Computed values

[r2SCAN meta-GGA] Na2SbB3O8 [P21/c]: electron effective mass m* = 0.68 mₑ
[r2SCAN+rVV10] Pb2CdO2I2 [No. 12]: electron effective mass m* = 0.47 mₑ
[r2SCAN+rVV10] Sr6AsP2Cl3 [No. 12]: electron effective mass m* = 0.46 mₑ
[r2SCAN+rVV10] C6H6BNO4 [No. 14]: electron effective mass m* = 7.90 mₑ
[r2SCAN+rVV10] Li2Tl2NpTe4 [No. 12]: electron effective mass m* = 3.90 mₑ
[r2SCAN+rVV10] Fr2NaAlP2 [No. 72]: electron effective mass m* = 0.19 mₑ
[r2SCAN+rVV10] Cs4Rb2BiSb [No. 187]: electron effective mass m* = 0.19 mₑ
[r2SCAN meta-GGA] HoMoO4Cl [No. 12]: electron effective mass m* = 1.50 mₑ
[r2SCAN meta-GGA] ZnSeO4 [No. 62]: electron effective mass m* = 0.44 mₑ
[r2SCAN+rVV10] TlIn2GaCl6 [No. 146]: electron effective mass m* = 0.80 mₑ
[r2SCAN+rVV10] RuSe2Br6 [No. 12]: electron effective mass m* = 1.20 mₑ
[r2SCAN meta-GGA] HoErAc2O6 [No. 14]: electron effective mass m* = 0.36 mₑ
[r2SCAN meta-GGA] Ba3Si2B6O16 [No. 2]: electron effective mass m* = 0.64 mₑ
[r2SCAN meta-GGA] Ba2Zn2P2O [No. 12]: electron effective mass m* = 0.34 mₑ
[r2SCAN+rVV10] LiTlRuBr6 [No. 149]: electron effective mass m* = 16.00 mₑ
[r2SCAN+rVV10] C8H16B2CaN4 [No. 68]: electron effective mass m* = 3.60 mₑ
[r2SCAN+rVV10] Cs2NaPmCl6 [No. 225]: electron effective mass m* = 1.70 mₑ
[r2SCAN meta-GGA] YNbON2 [No. 1]: electron effective mass m* = 0.73 mₑ
[r2SCAN+rVV10] Rb2AgAuCl6 [No. 139]: electron effective mass m* = 0.35 mₑ
[r2SCAN+rVV10] CsBa2YBr8 [No. 10]: electron effective mass m* = 1.80 mₑ
[r2SCAN+rVV10] Rb4Ag2SbAs [Amm2]: electron effective mass m* = 0.43 mₑ
[r2SCAN+rVV10] ZnInBrCl2 [No. 11]: electron effective mass m* = 1.00 mₑ
[r2SCAN meta-GGA] Sc2Si9B36C [Cm]: electron effective mass m* = 0.88 mₑ
[r2SCAN meta-GGA] Li14Mn2S9 [No. 147]: electron effective mass m* = 1.20 mₑ